{"compound": "LaSeS", "space_group": "P2_1/c, no. 14", "system": "La(i) defect", "method": "a hydrogen-like model (on r2SCAN's band mass)", "remark": "a hydrogen-like estimate", "HSE06 donor ionization energy [eV]": 0.01}
{"compound": "cobalt nitride (Co2N)", "space_group": "Pnnm, no. 58", "system": "P in dilute solid solution", "method": "r2SCAN meta-GGA", "ΔH_sol(P) [eV]": 0.07, "ΔH_sol(P) at saturation [eV]": 1.44, "change in crystal volume on incorporating a single phosphorus impurity [Å³]": 9.7}
{"compound": "hexagonal InDyO3", "method": "r2SCAN meta-GGA", "rigidity modulus [GPa]": 65, "Young's modulus (Y) [GPa]": 172}
{"compound": "YSc2Sb", "space_group": "P42/n", "method": "r2SCAN+rVV10", "incompressibility [GPa]": 68}
{"compound": "Ni-Ir compound Ni5Ir3", "space_group": "Cmmm, no. 65", "system": "Vac(Ir)× defect", "method": "r2SCAN meta-GGA", "total magnetic moment change ΔM upon vacancy formation [μ_B]": 6.83}
{"compound": "iron aluminum silicide (Fe8Al2Si)", "space_group": "C2/m, no. 12", "method": "r2SCAN meta-GGA", "maximum atomic magnetic moment μ_max [μ_B]": 2.68, "saturation magnetic polarisation J_s [T]": 1.74, "absolute spin polarisation at the Fermi level [%]": 37, "energetic preference for ferromagnetism over the lowest-lying alternative ordering [meV per magnetic atom]": 43}
{"compound": "Rh3Te8", "space_group": "R-3", "system": "(11-20) surface", "method": "r2SCAN+rVV10", "surface energy σ [J m⁻²]": 0.80}
{"compound": "strontium gallium oxide (Sr3Ga2O6)", "space_group": "R-3m, no. 166", "method": "r2SCAN meta-GGA", "formation energy from the elements [eV atom⁻¹]": -2.61}
{"compound": "Li10SiP2S12", "space_group": "P4_2mc, no. 105", "method": "a calculation of effective masses (r2SCAN on HSE06's structure, without spin-orbit coupling)", "m*_DOS,e [m₀]": 0.57, "DOS effective mass m_d* for holes [m₀]": 6.43, "average hole effective mass [m₀]": 5.66, "minimum interband spacing to the next-higher band over near-edge electron states [eV]": 0.40, "lightest principal electron mass [m₀]": 0.59, "m*_e along the heaviest axis [m₀]": 0.59}
{"compound": "Hg-Pb compound HgPb3", "space_group": "P4/mmm, no. 123", "method": "r2SCAN meta-GGA", "net spin moment [μ_B/atom]": 0.00}
{"compound": "platinum germanide (PtGe2)", "space_group": "Pnnm, no. 58", "system": "(110)-oriented surface", "method": "RPBE", "surface energy σ [J m⁻²]": 0.63}
{"compound": "NbLuSr2O6 double perovskite", "method": "HSE06 hybrid DFT", "net spin moment [μ_B/atom]": 0.00}
{"compound": "Y3BiTe2", "space_group": "Immm", "method": "r2SCAN meta-GGA", "formation energy from the elements [eV atom⁻¹]": -1.41}
{"compound": "Dy6WO12", "space_group": "R-3", "method": "r2SCAN meta-GGA", "volume [Å³ per atom]": 13.5}
{"compound": "Nb3B4", "space_group": "Immm", "method": "r2SCAN+rVV10", "ρ [g/cm³]": 7.33, "decomposition energy ΔE_d (compound minus competing phases) [meV/atom]": -6, "cohesive energy E_c [eV atom⁻¹]": 7.36, "DOS(E_F) [per eV per atom]": 0.28, "experiment": "density 7.28 g/cm³ (orthorhombic, theoretical density from lattice)"}
{"compound": "cerium hafnium oxide (CeHfO4)", "space_group": "C2/c, no. 15", "system": "(010)-oriented surface", "method": "r2SCAN meta-GGA", "remark": "on (010), O next to Ce and Hf, H to O", "dissociative adsorption energy of H2O (adjacent fragments) with the functional used in this run [eV]": -0.77}
{"compound": "strontium chromium oxide (SrCr10O15)", "space_group": "Cmce, no. 64", "method": "r2SCAN meta-GGA", "rigidity modulus [GPa]": 76, "Young's modulus (Y) [GPa]": 198}
{"compound": "Na2PdF5", "space_group": "P21/c", "method": "HSE06 hybrid DFT", "calculated bandgap energy [eV]": 3.02}
{"compound": "manganese osmium germanide (Mn2OsGe5)", "space_group": "P-4n2, no. 118", "method": "r2SCAN meta-GGA", "maximum atomic magnetic moment μ_max [μ_B]": 3.17, "saturation magnetic polarisation J_s [T]": 0.06, "absolute spin polarisation at the Fermi level [%]": 3, "energetic preference for ferromagnetism over the lowest-lying alternative ordering [meV per magnetic atom]": -167}
{"compound": "zinc vanadium oxide (Zn2VO4)", "space_group": "P4_122, no. 91", "system": "(102)-oriented surface", "method": "r2SCAN meta-GGA", "remark": "may be polar", "surface energy σ [J m⁻²]": 1.10}
{"compound": "ErVO4", "space_group": "I41/a", "system": "interstitial Cu", "method": "the study of a defect (r2SCAN, against HSE06's band edges)", "ΔH_f of the defect at E_F = E_VBM + E_g/2 in its most favorable growth limit [eV]": 1.75, "energy to form the interstitial from its elemental reservoir at a mid-gap Fermi level [eV]": 1.75}
{"compound": "B8 BaO", "method": "a fit to the RPA's screening (on r2SCAN's bands)", "inverse screening length μ [Å⁻¹]": 1.35}
{"compound": "hafnium titanium germanide (HfTi2Ge)", "space_group": "Cmcm, no. 63", "system": "(010)-oriented surface", "method": "the study of adsorption in HSE06 (starting from r2SCAN's structures)", "HSE06 adsorption energy of H [eV]": -0.579}
{"compound": "Bi16Ba8O47S", "space_group": "Cm, no. 8", "method": "HSE06 hybrid DFT", "calculated bandgap energy [eV]": 2.15}